First-principles data

Ca5Mn4O9 [Cm] / DFT-HSE06 / calculated minimum direct energy gap 3.92 eV
CaMg5(CO3)(PO4)3(OH) [P-1] / r2SCAN+rVV10 / H 1s PDOS per atom integrated over occupied states 0.3 / H 1s-band center vs. VBM (occupied states) -4.99 eV / C 2p PDOS per atom integrated over occupied states 1.4 / C 2p-band center vs. VBM (occupied states) -5.95 eV / P 3p PDOS per atom integrated over occupied states 1.0 / P 3p-band center vs. VBM (occupied states) -5.13 eV
Ba1 F5 In1 [Pmc2_1] / DFT-r2SCAN / F 2p PDOS per atom integrated over occupied states 5.7 / F 2p-band center vs. VBM (occupied states) -1.65 eV
Al8 Li2 Ni1 [P4/mmm] / DFT-r2SCAN / mean net atomic charge of Li from Bader analysis 0.85 e / mean net atomic charge of Ni from Bader analysis -3.86 e / mean net atomic charge of Al from Bader analysis 0.27 e
F6 Fe1 Na1 Ni1 [P-31c] / r2SCAN+U / electron effective mass for density of states calculations 35 m_e / conduction band effective density of states Nc at 300 K 5.2e+21 per cm³ / CB1–CB2 separation within the CBM spin channel 0.01 eV / spacing between the uppermost valence band and the next one of like spin 0.00 eV
Cl6 K1 Mn1 Pb1 [C2/c] / r2SCAN+U+rVV10 / first-neighbor distance r(Mn–Cl) 2.31 Å / first-neighbor distance r(Pb–Cl) 2.73 Å / first-neighbor distance r(K–Cl) 3.02 Å
Cs1 F6 Mo1 Rb2 [P2_1/c] / r2SCAN+U / mean net atomic charge of Cs from Bader analysis 0.92 e / mean net atomic charge of Rb from Bader analysis 0.91 e / mean net atomic charge of Mo from Bader analysis 2.15 e / mean net atomic charge of F from Bader analysis -0.82 e
As1 Ir2 La2 O2 P1 [P4mm] / DFT-r2SCAN / arsenic electric field gradient (Vzz) -5.69 ×10²¹ V/m² / ηQ(As) 0.00 / magnitude of CQ(As) 42.8 MHz / maximum arsenic nuclear quadrupole resonance (NQR) frequency 21.4 MHz / phosphorus electric field gradient (Vzz) -4.29 ×10²¹ V/m² / ηQ(P) 0.00
Al2 Na1 O6 W1 [C2/c] / r2SCAN+U / atomic volume 11.5 Å³ per atom
As2 B1 Ni6 [P-62m] / DFT-r2SCAN / boron electric field gradient (Vzz) -0.34 ×10²¹ V/m² / ηQ(B) 0.00 / magnitude of CQ(B) 0.331 MHz / maximum boron nuclear quadrupole resonance (NQR) frequency 0.166 MHz / arsenic electric field gradient (Vzz) 6.03 ×10²¹ V/m² / ηQ(As) 0.00
Nb2PdAu [P4/mmm] / DFT-r2SCAN / D(EF) with spin-orbit interaction 0.64 per eV per atom
At1 F1 Sr1 [P4/nmm] / DFT-HSE06 / calculated band gap Eg 4.21 eV
C26H28Cl2N4O2RuS2 [C2] / r2SCAN+rVV10 / mean atoms-in-molecules (AIM) basin volume for Cl 31.5 Å³
Pd1 Rh6 Ru1 [P4/mmm] / DFT-r2SCAN / magnitude of CQ(Pd) 6.05 MHz / maximum palladium nuclear quadrupole resonance (NQR) frequency 1.82 MHz
Cu2 Pu1 Si2 [I4/mmm] / DFT-r2SCAN / Si 3p PDOS per atom integrated over occupied states 3.0 / occupied Si 3p band center relative to the Fermi level -3.50 eV
Co1 Fe1 Ta1 [Imma] / DFT-r2SCAN / magnetization M 1.05 μB per atom
Cu1 O1 Sm1 Te1 [P4/nmm] / DFT-HSE06 (remark: 4f levels left out) / calculated minimum direct energy gap 2.61 eV / calculated band gap with SOC 1.96 eV / calculated SOC-corrected minimum direct gap 2.42 eV
Co2 O6 Sb1 Sc1 [R3] / r2SCAN+U / first-neighbor distance r(Sb–O) 1.97 Å / first-neighbor distance r(Co–O) 2.03 Å / first-neighbor distance r(Sc–O) 2.05 Å
Ag2 Al1 S4 Sr1 [I222] / DFT-r2SCAN / ρλ figure of merit along the worst transport axis 46.0 ×10⁻¹⁶ Ω m²
Fe1 Ga2 Y1 [Cmmm] / DFT-r2SCAN / Y 4d PDOS per atom integrated over occupied states 2.0 / occupied Y 4d band center relative to the Fermi level -2.13 eV / Fe 3d PDOS per atom integrated over occupied states 6.7 / occupied Fe 3d band center relative to the Fermi level -2.47 eV / Ga 4s PDOS per atom integrated over occupied states 1.1 / occupied Ga 4s band center relative to the Fermi level -6.73 eV
Rh4 Sb1 Sn1 [Cmcm] / DFT-r2SCAN / first-neighbor distance r(Rh–Sb) 2.62 Å / first-neighbor distance r(Rh–Sn) 2.70 Å / Rh–Rh nearest-neighbor distance 2.72 Å
Pd1 Pt3 Ta1 [C2/c] / DFT-r2SCAN / ΔEf -0.58 eV per atom
CrB-type MnB / DFT-r2SCAN / B–B nearest-neighbor distance 1.80 Å / first-neighbor distance r(Mn–B) 2.17 Å
Ba2 Rh2 Sn3 [C2/m] / DFT-r2SCAN / N(EF) 0.43 per eV per atom